{"compound": "InAl2P3", "space_group": "I-4m2, no. 119", "method": "r2SCAN", "volume [A^3/atom]": 22}
{"compound": "Ir2CuAl", "space_group": "P4/mmm", "method": "r2SCAN", "volume [A^3/atom]": 13}
{"compound": "PbSi3CGe3", "space_group": "Amm2", "system": "+2.25% biaxial strain in the (010) plane", "method": "r2SCAN", "calculated E_gap [eV]": 0.0}
{"compound": "MgLa2Al", "space_group": "P4/mmm, no. 123", "method": "PBEsol", "DOS within ~0.2 eV of E_F [states/eV per atom]": 0.934, "average electron speed at the Fermi level [10⁵ m/s]": 2.706, "direction-averaged Drude plasma frequency [eV]": 3.193, "ħω_p,ab [eV]": 2.987, "intraband plasma energy for polarisation parallel to the c axis [eV]": 3.569, "ρ_0λ averaged over transport directions [10⁻¹⁶ Ω m²]": 16.22}
{"compound": "CaGa2P2O7", "space_group": "R32, no. 155", "system": "constrained to the CaGa2As2O7 lattice", "method": "HSE06", "lowest zone-centre optic mode frequency (negative when imaginary) [cm^-1]": 45.21}
{"compound": "cotunnite-type cadmium fluoride", "method": "DD-PBE0", "calculated E_gap [eV]": 7.1, "experiment": "CdF2 (Fm-3m): band gap 8.0 eV (approximate value)"}
{"compound": "WNb2C3", "space_group": "Amm2, no. 38", "system": "constrained to the WMo2C3 lattice", "method": "r2SCAN+rVV10", "DOS within ~0.2 eV of E_F [states/eV per atom]": 0.531}
{"compound": "CaMg3O2S2", "space_group": "C2", "method": "PBEsol", "static ε_r": 12}